Computed values

an O vacancy near the interface of amorphous SiO2 on monolayer MoS2 (4.1 Å into the amorphous SiO2 from interface 1, at a site bonded to 2 Si) was studied in TASK (remark: one site in one model; a metastable level in HSE06; includes a wider rearrangement of the stack; the same calculation in HSE06 missed its lab check), where its (+2/+1) charge transition level above the VBM of monolayer MoS2 equals 0.17 eV.